We ran r²SCAN on the (110) facet of tetragonal MgHfZrAg (space group P4mm) (8.9 Å film) and found that its calculated bandgap energy is 0.00 eV.
We ran GGA-PBEsol on monoclinic Au2Ag2Ga (space group C2/c) (remark: doubtful: the k-mesh, or the interpolation on it, may be too coarse) and found that its unit cell dimension a is 9.768 Å, its cell length c is 7.233 Å and its angle between the a and c axes of the conventional cell is 113.1 deg.
When a neutral tantalum-on-niobium antisite (Ta_Nb) in trigonal TiTaNb (space group P3m1) (27-atom cell) is calculated with r²SCAN, the density of electronic states g(E) within roughly 0.4 eV on either side of the Fermi level is 1.358 states/eV per atom.
We ran r²SCAN on a neutral vacancy on the palladium sublattice (v_Pd) in cubic V6RuPd (space group Pm-3) (32-atom cell) and found that its average outward breathing displacement of the defect's nearest neighbours is -0.024 Å and its maximum host-atom displacement is 0.026 Å.
We ran SG4 on the (010) surface of Bi2InO4F (space group C2/m) (8.5 Å film) (remark: doubtful: it includes the strain energy of another functional's geometry) and found that its surface energy is 0.94 J m⁻².
We ran PBEsol+D3(BJ) on gold substituting for zinc (Au_Zn) (3-fold site) in monoclinic CdZnSiO4 (space group Cm) (1 in 4) (remark: doubtful) and found that its calculated largest energy gap near the Fermi level is 0.310 eV.
When the (100) facet of tetragonal BaAg2Al2 (space group P4/nmm) (6.9 Å film) is calculated with HSE, the calculated bandgap energy is 0.00 eV.
We ran r²SCAN-L on W substituting for V in VCrB2 (space group Amm2) (1 in 7) and found that its density of electronic states g(E) within roughly 0.4 eV on either side of the Fermi level is 0.550 states/eV per atom.